Simulation summary

Formula & Case & Functional & Remark & Result \\
\hline
Mo(CO)6 adsorbed on silanol-terminated α-quartz SiO2(0001), 9.7 geminal Si–OH nm⁻² & molecular adsorption, coverage 0.70 nm⁻² & RPA@PBEsol//r²SCAN+rVV10 & not checked against measurements & adsorption energy (negative if bound) -0.42 eV \\
CH3CCH adsorbate on Mo5Si3(110), Si-terminated & - & r²SCAN+rVV10//rev-vdW-DF2 & the same calculation in rev-vdW-DF2 missed its lab check & adsorption energy (negative if bound) -2.87 eV; formation energy (against CH4(g) and H2(g)) 2.44 eV \\
SiMe3(OH) adsorbed on bare W(110) & coverage 0.88 per nm², intact & r²SCAN+rVV10 & this method missed its lab check & adsorption energy (negative if bound) -1.24 eV \\
NH3 on Cu(111) & - & optB88-vdW//rev-vdW-DF2 & the same calculation in rev-vdW-DF2 missed its lab check & adsorption energy (negative if bound) -0.68 eV \\
atomic N adsorbed on θ-TaN(0001), with a full layer of NH in the places of the next N & adsorbate surface density 1.12 × 10¹⁸ m⁻² & RPBE & not checked against measurements; an idealized termination; a bond of the surface opens & adsorption energy (negative if bound) -3.38 eV; adsorption energy (against half a free N2 molecule) 1.69 eV \\
CH3CHCH2 on Ru(0001) & - & optB88-vdW//rev-vdW-DF2 & the same calculation in rev-vdW-DF2 missed its lab check & adsorption energy (negative if bound) -1.32 eV; formation energy (against CH4(g) and H2(g)) 1.49 eV \\
NiI2 adsorbed on Si-terminated NiSi2(111) & - & rev-vdW-DF2 & this method missed its lab check & adsorption energy (negative if bound) -3.58 eV; formation energy (against Ni(s), HI(g) and H2(g)) -2.69 eV \\
C2H4 adsorbed on N/Ti-terminated TiN(100) & - & RPBE//rev-vdW-DF2 & the same calculation in rev-vdW-DF2 missed its lab check & adsorption energy (negative if bound) 0.15 eV; formation energy (against CH4(g) and H2(g)) 2.57 eV \\
AlMe3 adsorbed on AlN(10-10), with one OH on each top Al and one H on each top N & molecular adsorption, coverage 1.08 nm⁻² & r²SCAN+rVV10 & not checked against measurements; counts from the monomer, though the vapour can be largely dimers; the surface is metastable, as it has a lower form & adsorption energy (negative if bound) -1.45 eV \\
[AlMe2Cl]2 adsorbed on hydroxylated α-Al2O3(0001), with 15.3 bridging OH per nm² & molecular adsorption, coverage 0.73 nm⁻² & RPBE-D3//r²SCAN+rVV10 & not checked against measurements; partly dissociated, with a bond stretched by over 18% & adsorption energy (negative if bound) -1.45 eV \\
acetic acid adsorbed on Si(110), with one H on each top Si atom & molecular adsorption, coverage 0.80 nm⁻² & ωB97M-V//r²SCAN+rVV10 & not checked against measurements; at best metastable, as a reacted form is lower in r2SCAN+rVV10 & adsorption energy (negative if bound) -0.29 eV \\
H2S on clean amorphous HfO2 & molecular adsorption, coverage 0.84 nm⁻² & rev-vdW-DF2//r²SCAN+rVV10 & not checked against measurements; one small patch, and a learned potential made the glass; at best metastable, as a reacted form is lower in r2SCAN+rVV10 & adsorption energy (negative if bound) -0.99 eV \\